{"compound": "triclinic Cu5O13RbV3", "space_group": "P-1, no. 2", "method": "r²SCAN+U", "remark": "the magnetic order is undecided", "magnetic moment [μ_B/atom]": 0.00}
{"compound": "orthorhombic Cl5DyK2", "space_group": "Pnma, no. 62", "method": "r²SCAN+rVV10", "remark": "4f moments left out", "magnetic moment [μ_B/atom]": 0.00}
{"compound": "tetragonal CuMg4Pd", "space_group": "I422, no. 97", "method": "r2SCAN meta-GGA", "magnetic moment [μ_B/atom]": 0.00}
{"compound": "rhombohedral Ho6O12Pu", "space_group": "R-3, no. 148", "method": "r2SCAN meta-GGA", "remark": "4f moments left out; the magnetic order is undecided", "magnetic moment [μ_B/atom]": 0.11}
{"compound": "tetragonal AlCuTb2", "space_group": "P4/mmm, no. 123", "method": "r2SCAN meta-GGA", "remark": "4f moments left out", "magnetic moment [μ_B/atom]": 0.00}
{"compound": "tetragonal Bi3La4Te", "space_group": "I4/mmm, no. 139", "method": "DFT (PBEsol)", "magnetic moment [μ_B/atom]": 0.00}
{"compound": "Mg3Ga3Al", "space_group": "Imm2", "method": "r2SCAN meta-GGA", "magnetic moment [μ_B/atom]": 0.00}
{"compound": "tetragonal Co4GeNb9", "space_group": "I4/mcm, no. 140", "method": "r2SCAN meta-GGA", "remark": "the magnetic order is undecided", "magnetic moment [μ_B/atom]": 0.00}
{"compound": "SrLa2O4", "space_group": "Fd-3m", "method": "r2SCAN meta-GGA", "magnetic moment [μ_B/atom]": 0.00}
{"compound": "CaGa2S4", "space_group": "P21/c", "method": "HSE06 hybrid DFT", "magnetic moment [μ_B/atom]": 0.00}
{"compound": "Laves phase Bi2K", "method": "r²SCAN+rVV10", "magnetic moment [μ_B/atom]": 0.00}
{"compound": "triclinic InSe3", "space_group": "P1, no. 1", "method": "r2SCAN meta-GGA", "magnetic moment [μ_B/atom]": 0.00}
{"compound": "orthorhombic GaO6Tb3", "space_group": "Cmc2_1, no. 36", "method": "r2SCAN meta-GGA", "remark": "4f moments left out", "magnetic moment [μ_B/atom]": 0.00}
{"compound": "Mn3CoSi4", "space_group": "R3", "method": "OFR2", "remark": "the magnetic order is undecided", "magnetic moment [μ_B/atom]": 0.00}
{"compound": "Ba3Sc4O9", "space_group": "R-3m", "method": "r²SCAN0", "magnetic moment [μ_B/atom]": 0.00}
{"compound": "Mg3NiO4", "space_group": "Pm-3m", "method": "HSE06 hybrid DFT", "magnetic moment [μ_B/atom]": 0.00}
{"compound": "Ca2HfN2", "space_group": "P-3m1", "method": "r²SCAN+rVV10", "magnetic moment [μ_B/atom]": 0.00}
{"compound": "monoclinic F2OTe", "space_group": "P2_1, no. 4", "method": "r²SCAN+rVV10", "magnetic moment [μ_B/atom]": 0.00}
{"compound": "triclinic Al4O8Si", "space_group": "P-1, no. 2", "method": "r²SCAN+rVV10", "magnetic moment [μ_B/atom]": 0.00}
{"compound": "monoclinic N5Ti6", "space_group": "C2/m, no. 12", "method": "r2SCAN meta-GGA", "magnetic moment [μ_B/atom]": 0.00}
{"compound": "orthorhombic AsPSiZn", "space_group": "I2_12_12_1, no. 24", "method": "r2SCAN meta-GGA", "magnetic moment [μ_B/atom]": 0.00}
{"compound": "orthorhombic In2Pt2Sc", "space_group": "Pmmn, no. 59", "method": "r²SCAN+rVV10", "magnetic moment [μ_B/atom]": 0.00}
{"compound": "orthorhombic NbSnTi2", "space_group": "Cmcm, no. 63", "method": "DFT (PBEsol)", "magnetic moment [μ_B/atom]": 0.00}
{"compound": "monoclinic Al2Te6Zn3", "space_group": "C2, no. 5", "method": "r²SCAN+rVV10", "magnetic moment [μ_B/atom]": 0.00}